## ScTiCu$_{4}$In$_{2}$ (space group P4/mmm)
DFT (r2SCAN) results
remark: metallic, and in good metals electrons carry most of the heat
electronic thermal conductivity κ$_{e}$ at 300 K estimated using the Wiedemann-Franz law: 49 W/(m K)
K/G: 2.18
longitudinal sound velocity: 5.00 km/s
transverse speed of sound: 2.67 km/s
Debye sound velocity v$_{D}$: 2.98 km/s
Debye temperature (Θ$_{D}$): 356 K
glass limit of κ$_{lat}$: 0.93 W/(m K)